DFT results

| Formula | System | Method | Remark | Thermochemical threshold energy at 0 K [eV] |
|---|---|---|---|---|
| gas-phase dissociative electron attachment e⁻ + PMe2(NCO) → PMe2⁻ + NCO | - | B2GP-PLYP-D3(BJ)//ωB97X-D3(BJ) | not checked against measurements | 3.44 |
| Co(CO)(NO)⁻ + CO⁺ ion-pair channel of gas-phase Co(CO)$_{2}$(NO) under electron impact | - | ωB97M-V//ωB97X-D3(BJ) | not checked against measurements; spin-contaminated | 13.92 |
| dissociative electron capture by gaseous FeF(CO)$_{2}$ to give Fe(CO)$_{2}$⁻ and atomic fluorine | - | ωB97M-V//ωB97X-D3(BJ) | not checked against measurements; a ground state's spin is unsure; spin-contaminated | 4.23 |
| gas-phase dissociative ionization e⁻ + c-C2H4O → C2H3O (SMILES [CH]1CO1) + H⁺ + 2 e⁻ | parent molecule: ethylene oxide | B2GP-PLYP-D3(BJ)//ωB97X-D3(BJ) | this method's mean absolute error is over its lab check's limit | 17.91 |